Calculated properties

PbGe2Br6 in C2/m
functional: r2SCAN+rVV10
formation energy: -0.9 eV/atom